First-principles data

At the HSE06 level, strontium aluminum tantalate (R-3) (at the lattice parameters of Ca2AlTaO6) shows a computed band gap Eg of 5.37 eV.
According to HSE06+D3(BJ), stannic sulfide (R-3m) (+4.5% uniaxial strain parallel to [1-100]) has a computed band gap Eg of 1.78 eV. Experimentally, unstrained SnS2 (2H) has a band gap of 2.18 eV.
According to HSE06, In5P3AsSb (Cm) (+2.25% biaxial strain in the (001) plane, other dimensions held) has a computed band gap Eg of 0.39 eV.
According to AM05, 2H-germanium (+2.4% biaxial strain in (11-20), no Poisson relaxation) has a computed band gap Eg of 0.00 eV.